Calculated properties

SnY2LaN (P4/mmm) was studied in DFT (r2SCAN), where its bare conduction-electron plasma energy E_p equals 4.14 eV, its minimum unscreened plasma energy over polarizations equals 4.04 eV, its lowest plasmon frequency equals 12.65 eV, its solar absorptance at zero transmittance equals 52 %, its T_vis of a 10 nm film equals 43 % and its energy width ΔE of the hyperbolic window equals 0.00 eV.
Within r2SCAN+U, WMnSrBaO6 (F-43m) is found to have an AFM–PM transition temperature T_N of 11 K, a magnetic ordering temperature in the mean-field approximation of 19 K, a Curie–Weiss θ of -63 K and an energy span of the magnon dispersion of 4.3 meV.
Mo2Ca3Si4O14 (C2/c) was studied in r2SCAN+U, where its 4d-projected electron count per Mo site in the occupied bands equals 4.1, its occupied Mo 4d band centre relative to the VBM equals -3.05 eV, its 3p-projected electron count per Si site in the occupied bands equals 0.9, its occupied Si 3p band centre relative to the VBM equals -6.85 eV, its 2p-projected electron count per O site in the occupied bands equals 5.2 and its occupied O 2p band centre relative to the VBM equals -4.89 eV.
Within DFT (r2SCAN), Al9Ca5 (R-3m) is found to have an ε_2 at 3 eV excluding the intraband (Drude) term of 14 and an ε_2 at 5 eV excluding the intraband (Drude) term of 4.9.